lutetium oxychloride (space group P-3m1) by r2SCAN+rVV10 -> density 6.93 g/cm³, energy above competing phases -106 meV/atom, cohesive energy 6.37 eV/atom